Rb2Ce2ZrSe6 in C2/m, monoclinic by r2SCAN+rVV10 -> selenium 4p occupation number per atom 4.7, occupied Se 4p band center relative to the valence band maximum -2.86 eV
YMoGe3 in P63/mmc by DFT (r2SCAN) -> yttrium 4d occupation number per atom 2.0, yttrium 4d band centre (filled states only, Fermi level at zero) -3.65 eV, molybdenum 4d occupation number per atom 5.5, molybdenum 4d band centre (filled states only, Fermi level at zero) -2.86 eV, germanium 4s occupation number per atom 1.3, germanium 4s band centre (filled states only, Fermi level at zero) -9.48 eV
AgFeBr4 in P-42c, tetragonal by r2SCAN+U+rVV10 -> silver 4d occupation number per atom 9.9, occupied Ag 4d band center relative to the valence band maximum -1.98 eV, iron 3d occupation number per atom 5.9, occupied Fe 3d band center relative to the valence band maximum -5.78 eV, bromine 4p occupation number per atom 5.5, occupied Br 4p band center relative to the valence band maximum -2.01 eV
Ba2Cd(BO3)2 in C2/m by DFT (r2SCAN) -> oxygen 2p occupation number per atom 5.2, occupied O 2p band center relative to the valence band maximum -2.36 eV
Na2UTeO7 in Ama2, orthorhombic by DFT (r2SCAN) -> uranium 6d occupation number per atom 1.7, occupied U 6d band center relative to the valence band maximum -3.45 eV, uranium 5f occupation number per atom 2.5, occupied U 5f band center relative to the valence band maximum -1.91 eV, tellurium 5s occupation number per atom 0.7, occupied Te 5s band center relative to the valence band maximum -9.38 eV
Y2NiPt3Ga2 in P3m1, trigonal by DFT (r2SCAN) -> yttrium 4d occupation number per atom 2.0, yttrium 4d band centre (filled states only, Fermi level at zero) -2.82 eV, nickel 3d occupation number per atom 8.9, nickel 3d band centre (filled states only, Fermi level at zero) -1.48 eV, platinum 5d occupation number per atom 9.0, platinum 5d band centre (filled states only, Fermi level at zero) -3.55 eV
Ba2AgGe3 in Fmmm by DFT (r2SCAN) -> barium 5p occupation number per atom 6.0, barium 5p band centre (filled states only, Fermi level at zero) -13.94 eV, silver 4d occupation number per atom 9.8, silver 4d band centre (filled states only, Fermi level at zero) -5.34 eV, germanium 4s occupation number per atom 1.5, germanium 4s band centre (filled states only, Fermi level at zero) -8.63 eV
CsK2AgCl4 in Cmcm, orthorhombic by r2SCAN+rVV10 -> chlorine 3p occupation number per atom 5.7, occupied Cl 3p band center relative to the valence band maximum -1.53 eV
Au2SnSb in Pmmm, orthorhombic by DFT (r2SCAN) -> antimony 5s occupation number per atom 1.8, antimony 5s band centre (filled states only, Fermi level at zero) -9.25 eV, antimony 5p occupation number per atom 3.4, antimony 5p band centre (filled states only, Fermi level at zero) -3.45 eV
Ni15PdAl4 in P4/mmm, tetragonal by DFT (r2SCAN) -> nickel 3d occupation number per atom 8.8, nickel 3d band centre (filled states only, Fermi level at zero) -2.07 eV, palladium 4d occupation number per atom 9.3, palladium 4d band centre (filled states only, Fermi level at zero) -3.66 eV, aluminum 3p occupation number per atom 2.4, aluminum 3p band centre (filled states only, Fermi level at zero) -4.36 eV
Cs2NiAs2 in Cmcm, orthorhombic by r2SCAN+rVV10 -> cesium 5p occupation number per atom 5.9, occupied Cs 5p band center relative to the valence band maximum -10.04 eV, nickel 3d occupation number per atom 8.9, occupied Ni 3d band center relative to the valence band maximum -1.23 eV, arsenic 4s occupation number per atom 1.7, occupied As 4s band center relative to the valence band maximum -10.72 eV
C12H8Br2N4Ni in Pnnm, orthorhombic by r2SCAN+rVV10 -> hydrogen 1s occupation number per atom 0.7, occupied H 1s band center relative to the valence band maximum -6.64 eV, bromine 4p occupation number per atom 5.6, occupied Br 4p band center relative to the valence band maximum -1.81 eV
Sc2RhPtIn4 in Amm2, orthorhombic by DFT (r2SCAN) -> scandium 3d occupation number per atom 1.7, scandium 3d band centre (filled states only, Fermi level at zero) -1.92 eV, rhodium 4d occupation number per atom 8.5, rhodium 4d band centre (filled states only, Fermi level at zero) -2.39 eV, platinum 5d occupation number per atom 9.0, platinum 5d band centre (filled states only, Fermi level at zero) -3.66 eV
TaNb6Ni6 in R-3m, rhombohedral by DFT (r2SCAN) -> tantalum 5d occupation number per atom 4.2, tantalum 5d band centre (filled states only, Fermi level at zero) -2.73 eV, niobium 4d occupation number per atom 4.3, niobium 4d band centre (filled states only, Fermi level at zero) -2.26 eV, nickel 3d occupation number per atom 8.7, nickel 3d band centre (filled states only, Fermi level at zero) -2.47 eV
LiBa4W2N7 in P2/c, monoclinic by DFT (r2SCAN) -> barium 5p occupation number per atom 6.0, occupied Ba 5p band center relative to the valence band maximum -11.99 eV, tungsten 5d occupation number per atom 3.8, occupied W 5d band center relative to the valence band maximum -3.25 eV, nitrogen 2p occupation number per atom 4.4, occupied N 2p band center relative to the valence band maximum -1.85 eV
C9H7FO2S in P-1 by r2SCAN+rVV10 -> sulfur 3p occupation number per atom 1.7, occupied S 3p band center relative to the valence band maximum -6.46 eV, fluorine 2p occupation number per atom 5.3, occupied F 2p band center relative to the valence band maximum -5.40 eV